DFT results

crystal & symmetry & theory & magnetic moment [μ_B/atom] \\
\hline
Rb$_2$TlSb$_3$ & R3m, #160 & HSEsol & 0.00 \\
UTa$_4$Si$_3$ & C2/m, #12 & PBE & 0.00 \\
LiCrSiO$_4$ & Imma, #74 & r2SCAN+U & 0.00 \\
Ru2OsRh2Ir3 & Cmmm & PBE & 0.00 \\
ScIr$_6$Ga & Fm$\bar{3}$m, #225 & PBE & 0.00 \\
NaLiSiS$_3$ & Pna2$_1$, #33 & r2SCAN+rVV10 & 0.00 \\
Tl$_2$CoBr$_4$ & P2$_1$/m, #11 & r2SCAN+U+rVV10 & 0.00 \\
Li2MnWO6 & R3 & r2SCAN+U & 0.00 \\
Ni$_2$F$_5$ & C2/c, #15 & r2SCAN+U & 0.00 \\
Ti$_3$Mn$_3$H & Fd$\bar{3}$m, #227 & r²SCAN & 0.05 \\
Cu$_2$PO$_4$ & I$\bar{4}$2m, #121 & r²SCAN & 0.14 \\
Lu2YPt2 & P3m1 & r²SCAN & 0.00 \\
Ta3N5 & Cmcm & r²SCAN & 0.00 \\
PdTiS$_2$ & R$\bar{3}$m, #166 & r²SCAN & 0.00 \\
Na$_2$Co$_5$O$_{10}$ & P1, #1 & r2SCAN+U & 0.06 \\
Y$_2$SnC$_6$ & P$\bar{3}$m1, #164 & r2SCAN+rVV10 & 0.00 \\
CaTa$_2$C$_3$ & P$\bar{3}$m1, #164 & r²SCAN & 0.00 \\
CsAlF4 & C2/c & PBE & 0.00 \\
ZnBeGe$_2$N$_4$ & P$\bar{4}$m2, #115 & r2SCANh & 0.00 \\
RbYS$_2$ & R$\bar{3}$m, #166 & PBE & 0.00 \\
HfTaTe & P4/nmm, #129 & r2SCAN+rVV10 & 0.00 \\
EuTe & Pm-3m & r²SCAN & 3.50 \\
CaEu$_3$N$_2$Br$_2$ & Cm, #8 & r²SCAN & 2.62 \\
CaGdAgS$_3$ & C2/c, #15 & r2SCAN+rVV10 & 0.00 \\